The (11-20) surface of AgAl3 [P-6m2] (13.0 Å film) was studied in DFT-LDA (remark: doubtful: it includes the strain energy of another functional's geometry), where its surface formation energy equals 1.27 J m-2.

Within SevenNet-l3i5 (machine-learned potential), the (110) surface of CsCl-type TiZn (13.2 Å slab) is found to have a surface formation energy of 1.31 J m-2.

The (110) surface of IrCuAl<sub>2</sub> [P4/mmm] (12.6 Å slab) was studied in LDA (VWN) (remark: doubtful: it includes the strain energy of another functional's geometry), where its surface formation energy equals 1.73 J m-2.

In the lab, SiO2 (phase not stated) shows a mean surface energy of 0.287 J/m² (surface free energy in vacuo). Within non-SCC DFTB (tight binding), the (100) surface of α-cristobalite SiO2 [P41212] (5.0 Å film) is found to have a surface formation energy of 0.88 J m-2.

Within revPBE, the (11-20) surface of RuIr [R-3m] (8.1 Å film) (remark: doubtful: it includes the strain energy of another functional's geometry) is found to have a surface formation energy of 2.75 J m-2.

Within DFT (PBEsol), the (10-10) surface of MnNbAs2 [P-3m1] (12.4 Å film) (remark: doubtful: it includes the strain energy of another functional's geometry) is found to have a surface formation energy of 1.31 J m-2.

The (10-10) surface of SnGe [P63/mmc] (7.1 Å film) was studied in DFT (PBE) (remark: doubtful), where its surface formation energy equals 0.42 J m-2.

The (11-20) surface of MoCoNiSi3 [R3m] (5.7 Å film) was studied in DFT (PBEsol), where its surface formation energy equals 2.15 J m-2.

Within DFT (PBEsol), the (001) surface of ZnWO<sub>4</sub> [P2/c] (7.5 Å slab) (remark: doubtful: it includes the strain energy of another functional's geometry) is found to have a surface formation energy of 1.32 J m-2.

The (110) surface of Heusler ScAu<sub>2</sub>In (7.1 Å slab) was studied in r2SCAN meta-GGA, where its surface formation energy equals 1.02 J m-2.

The (100) surface of InScO<sub>3</sub> [C2/m] (11.5 Å slab) was studied in DFT (PBE), where its surface formation energy equals 0.91 J m-2.

Within PET-OMat-S (machine-learned potential), the (10-10) surface of Ga<sub>3</sub>Al<sub>3</sub>As<sub>2</sub>PSb<sub>3</sub> [P31m] (6.3 Å slab) is found to have a surface formation energy of 0.49 J m-2.

Within PET-OMAD-S (machine-learned potential), the (0001) surface of Ru<sub>3</sub>Ga [P6<sub>3</sub>/mmc] (10.8 Å slab) is found to have a surface formation energy of 1.97 J m-2.

Within DFT (PBE), the (010) surface of GaAl<sub>2</sub>P<sub>3</sub> [Cc] (17.5 Å slab) is found to have a surface formation energy of 0.81 J m-2.

Within DFT-LDA, the (0001) surface of Nb<sub>2</sub>Mn [P-3m1] (11.4 Å slab) (remark: doubtful: it includes the strain energy of another functional's geometry) is found to have a surface formation energy of 2.66 J m-2.

Within r2SCAN+D3(BJ), the (010) surface of ordered NbAs<sub>1.5</sub>P<sub>0.5</sub> [Cm] (5.0 Å slab) is found to have a surface formation energy of 2.01 J m-2.

The (110) surface of MgAg [Pm-3m] (4.6 Å film) was studied in MACE-MPA-0 (machine-learned potential), where its surface formation energy equals 0.76 J m-2.

Measurements on Si (Fd-3m) find a surface energy of 1.81 J/m² (single crystal, (110) face, double cantilever beam). The (110) surface of β-tin Si [I41/amd] (6.7 Å film) was studied in SCC-DFTB (tight binding), where its surface formation energy equals 1.12 J m-2.

The (100) surface of TaMoC<sub>2</sub> [Imm2] (5.9 Å slab) was studied in vdW-DF2 (remark: doubtful: it includes the strain energy of another functional's geometry), where its surface formation energy equals 2.58 J m-2.

The (010) surface of HfTiSi4 [Amm2] (3.6 Å film) was studied in BLYP (remark: doubtful: it includes the strain energy of another functional's geometry), where its surface formation energy equals 1.49 J m-2.

Within DFT (PBE), the (11-20) surface of Ga5P3As2 [R3m] (7.9 Å film) is found to have a surface formation energy of 0.64 J m-2.

The (100) surface of RuNiGe<sub>2</sub> [Pmn2<sub>1</sub>] (7.9 Å slab) was studied in DFT (PBEsol), where its surface formation energy equals 1.86 J m-2.

Within RPBE, the (110) surface of Cs<sub>2</sub>SnBr<sub>2</sub>I<sub>4</sub> [Imm2] (13.7 Å slab) (remark: doubtful: it includes the strain energy of another functional's geometry) is found to have a surface formation energy of 0.02 J m-2.

The (11-20) surface of hexagonal YSi<sub>2</sub> (10.2 Å slab) was studied in DFT (PBEsol), where its surface formation energy equals 0.75 J m-2.

In experiments on ZrO2 (monoclinic, P21/c), the mean surface energy is 3.4 J/m² (surface enthalpy, anhydrous surface, averaged over facets, calorimetry on nanoparticles). The (100) surface of ferroelectric orthorhombic ZrO<sub>2</sub> (5.3 Å slab) was studied in SevenNet-l3i5+D3(BJ) (machine-learned potential) (remark: doubtful: the cells may differ in a second way, such as a distortion that only some of them made, so their differences needn't come from the stated change), where its surface formation energy equals 1.33 J m-2.

Within WC, the (010) surface of In<sub>3</sub>PAsSb [Imm2] (10.9 Å slab) (remark: doubtful: it includes the strain energy of another functional's geometry) is found to have a surface formation energy of 0.55 J m-2.

Within DFT (PBEsol), the (010) surface of ordered Sc<sub>0.75</sub>Al<sub>0.25</sub>N [C2/m] (6.2 Å slab) (remark: doubtful: the cells may differ in a second way, such as a distortion that only some of them made, so their differences needn't come from the stated change) is found to have a surface formation energy of 2.64 J m-2.

Experimentally, CdO (Fm-3m) has a mean surface energy of 0.5 J/m² (rough surface enthalpy from heat of dissolution of powder, heat of solution calorimetry). Within optB86b-vdW, the (001) surface of B1 CdO (4.7 Å slab) (remark: doubtful: it includes the strain energy of another functional's geometry) is found to have a surface formation energy of 0.81 J m-2.

Within r2SCAN meta-GGA, the (010) surface of TiIrSi2 [P21/m] (6.0 Å film) (remark: doubtful: it includes the strain energy of another functional's geometry) is found to have a surface formation energy of 1.46 J m-2.

Within MACE-MPA-0 (machine-learned potential), the (11-20) surface of ScAlCTe [R3m] (3.8 Å slab) is found to have a surface formation energy of 0.17 J m-2.

Within WC, the (100) surface of CsAgF<sub>3</sub> [I4/mcm] (6.3 Å slab) (remark: doubtful: it includes the strain energy of another functional's geometry) is found to have a surface formation energy of 0.32 J m-2.

The (100) surface of KMgSb [P4/nmm] (9.7 Å slab) was studied in PET-OMat-S (machine-learned potential), where its surface formation energy equals 0.39 J m-2.